Computed values

formula; system; theory; remark; ¹⁷O quadrupolar coupling constant C_Q [MHz]
amorphous InGaZnO4 (cooled at 3 K/ps); "O atom (bonded to 3 Ga; 3.53 Å from the defect) at interstitial H (charge -1; as a hydroxyl; nearest metals Zn at 2.4 Å, Ga at 2.5 Å, In at 2.6 Å, In at 2.7 Å and Zn at 3.0 Å)"; HSE06 on r2SCAN geometries; "such values missed their lab check; a learned potential made the glass; it may ionize in a larger cell; metals trap two of the electrons, and in HSE06 such forms are almost never as stable as charge +1; includes a lasting rearrangement of the glass"; 4.60